Simulation summary

InGaAs<sub>2</sub> [Amm2, #38], Se<sub>As</sub> (next to 1 As and 5 In), substitution level 1/24 | DFT (PBEsol) | electronic density of states near the Fermi level (within about 0.4 eV): 0.346 states/eV per atom
Ca<sub>2</sub>PdAl<sub>3</sub> [P6<sub>3</sub>/mmc, #194] | r2SCAN+SOC | electronic density of states near the Fermi level (within about 0.4 eV): 0.398 states/eV per atom
Nb<sub>5</sub>CrCN<sub>5</sub> [Pm, #6], Bi<sub>Nb</sub> (site 5 of 5), substitution level 1/10 | MS0 (remark: not the ground state) | electronic density of states near the Fermi level (within about 0.4 eV): 0.335 states/eV per atom | near-E<sub>F</sub> spin polarization: 2.73 % | net spin magnetisation per cell: 5.664 Bohr magnetons | maximum site-projected spin moment: 2.857 Bohr magnetons
rock-salt InTe, Ge<sub>In</sub>, substitution level 1/16 | r2SCAN meta-GGA | electronic density of states near the Fermi level (within about 0.4 eV): 0.416 states/eV per atom
Sc<sub>6</sub>Se<sub>5</sub> [C2/m, #12] | DFT (PBEsol) | electronic density of states near the Fermi level (within about 0.4 eV): 0.584 states/eV per atom
CaMn4Al8 [I4/mmm] | DFT-LDA (remark: not the ground state; doubtful) | electronic density of states near the Fermi level (within about 0.4 eV): 0.756 states/eV per atom
δ′-NbN [P63/mmc], Rh substituting for Nb, 1 in 18 | GAM | electronic density of states near the Fermi level (within about 0.4 eV): 0.244 states/eV per atom
SbP [P-1, #2], Sb<sub>P</sub><sup>0</sup>, calculated in a cell of 36 atoms | HSE06+D3(BJ) (remark: doubtful: the cells may differ in a second way, such as a distortion that only some of them made, so their differences needn't come from the stated change) | electronic density of states near the Fermi level (within about 0.4 eV): 0.112 states/eV per atom